First-principles data

With r2SCAN+rVV10, we obtain for Tl4SrTeSe2 (I4/mcm) a binding energy of a hydrogen-like donor of 1.6 meV, an orbital radius of a hydrogen-like donor of 111.8 Å and a static permittivity that screens a point charge of 39.3.

Calculations on Ba2Ge2BN (Imm2) with r2SCAN meta-GGA yield a formation energy of -0.9 eV per atom.

With r2SCAN+rVV10, we obtain for the (10-1) surface of Al6MgNaTe10 (P1, #1) a surface energy of 0.3 J/m².

Calculations on Ag5CsSe3 (P42/mnm, #136) with HSE06 hybrid DFT yield a magnetic moment of 0.0 μB per atom.

Calculations on InTi3S6 (C2/m) with r2SCAN+rVV10 yield a magnetic moment of 0.0 μB per atom.

With HSE06 hybrid DFT, we obtain for Y2SiO5 (P21/c) a magnetic moment of 0.0 μB per atom.

With r2SCAN+U, we obtain for C12CrFe11O36 (P-1, #2) a volume of 10 Å³ per atom.

Calculations on CdFHO (P-3m1, #164) with HSE06+D3 yield a calculated least direct gap of 4.01 eV, a calculated band gap with spin-orbit coupling of 3.99 eV, a density of 5.33 g/cm³ and an energy above competing phases of 100 meV/atom.

With r2SCAN meta-GGA, we obtain for LiMo6Na3Se8 (P-1, #2) a formation energy of -0.9 eV per atom.

Calculations on the (401) surface of Cu2NiSi (Cmce, #64) (no spin) with r2SCAN meta-GGA yield a surface energy of 1.6 J/m².

With HSE06 hybrid DFT, we obtain for MgO4SiZn (P4122, #91) a volume of 10 Å³ per atom.

With r2SCAN meta-GGA, we obtain for the (210) surface of Ba4Hf3O12Th (P4/mnc, #128) a surface energy of 1.2 J/m².